Simulation summary

formula & symmetry & system & theory & remark & formation energy ΔEf with the Fermi level at the center of the bandgap [eV] \\
\hline
cubic La3O6Y & Ia-3 & Zr_Y center, under the most favorable growth conditions for the defect & r2SCAN with HSE06 band edges & further charges may be stable & -1.32 \\
tetragonal Cd3Mg2Se5 & I-4m2 & Cd_Se center, 2c position, (x, y, z) = (0, 0.5, 0.25), growth chemical potentials minimizing the defect's E_form & r2SCAN+rVV10 with HSE06 band edges & - & 1.74 \\